Ti₆NiIn₂ (space group P6̄2m, hexagonal) by DFT (r2SCAN) → mean Bader basin volume (Ti) 13.8 Å³, mean Bader basin volume (Ni) 21.3 Å³, mean Bader basin volume (In) 27.7 Å³
M-fergusonite terbium niobate by DFT (r2SCAN) → distance to the next valence band 0.10 eV